We ran PET-OMat-S (machine-learned potential) on orthorhombic Pt-Zn-Al compound Pt$_5$ZnAl$_2$ (No. 65) and found that its K$_0$ is 196 GPa. When trigonal Fe$_2$Al$_2$Si (iron aluminum silicide) (No. 164) is calculated with HSE06, the elastic stiffness coefficient c$_{33}$ is 320.1 GPa, the elastic stiffness coefficient c$_{44}$ is 88.43 GPa, the VRH Poisson's ratio is 0.303, the v$_L$ (polycrystal) is 7.541 km s⁻¹, the transverse sound velocity v$_t$ of the polycrystalline aggregate is 4.007 km s⁻¹ and the Debye temperature derived from elastic moduli is 571.7 K. We ran PBEsol on tetragonal MgIn$_2$SiN$_4$ (No. 121) and found that its effective mass of electrons is 0.18 m_0. We ran r²SCAN on tetragonal Ca-Pt-Al-Sn compound CaPt$_2$AlSn (No. 129) (ε_[110] = -1%, uniaxial) and found that its lattice parameter a is 4.243 Å, its lattice parameter c is 11.28 Å, its ρ$_{calc}$ is 9.418 g/cm^3, its mean nearest-neighbour (NN) spacing is 2.723 Å, its minimum distance from Ca to its nearest neighbors is 3.236 Å and its longest Ca bond length in the first coordination shell is 3.664 Å. When cubic Ti-Fe-In compound TiFe$_4$In (No. 216) is calculated with AM05 (remark: doubtful: it includes the strain energy of another functional's geometry), the ΔE$_f$ is -0.14 eV/atom. When tetragonal Zr-Cr-Ir compound ZrCrIr$_6$ (No. 123) is calculated with PBEsol (remark: without LO-TO splitting), the highest Γ-point phonon frequency is 238 cm⁻¹. We ran HSE06 on Al4B3P7 (Imm2) and found that its computed band gap E$_g$ is 1.46 eV. When rhombohedral InAlO$_3$ (indium aluminum oxide) (No. 161) ((0001) in-plane biaxial strain of -1%) is calculated with evGW@r2SCAN, the computed E$_g$^dir is 5.058 eV. When cubic Sr-Pt-Pb compound SrPtPb (No. 198) ((001) in-plane biaxial strain of +1.5%) is calculated with PET-OMAD-S (machine-learned potential), the total energy per atom referenced to zero strain is 2.986 meV/atom and the average in-plane stress (tensile positive) is 1.039 GPa. When TaV3Co4Ge4 (Cc) is calculated with MACE-MPA-0 (machine-learned potential), the ΔE$_f$ is -0.34 eV/atom. When tetragonal Au$_2$AsBi (No. 122) is calculated with MACE-MPA-0 (machine-learned potential), the ΔE$_f$ is 0.08 eV/atom. We ran GFN1-xTB (tight binding) on triclinic HfTi$_3$CN$_2$ (No. 1) (ε_[100] = -2.4%, uniaxial) and found that its total energy per atom referenced to zero strain is 4.635 meV/atom and its applied uniaxial stress (σ > 0 for tension) is -6.173 GPa. We ran PBEsol on monoclinic Ba$_2$Mg$_6$GaSi$_2$ (barium magnesium gallium silicide) (No. 8) and found that its DOS near E$_F$ (about ±0.4 eV) is 0.460 states/eV per atom. When tetragonal BeK$_2$F$_4$ (beryllium potassium fluoride) (No. 121) is calculated with SCAN, the directional harmonic mean hole mass ⟨1/m$_h$*⟩⁻¹ is 7.088 m_0. When orthorhombic CaCuO$_2$ (calcium copper oxide) (No. 65) is calculated with r²SCAN, the longest O bond length in the first coordination shell is 1.951 Å. We ran PBEsol on orthorhombic YSc$_2$InN$_4$ (yttrium scandium indium nitride) (No. 47) and found that its computed E$_g$^dir is 0.674 eV.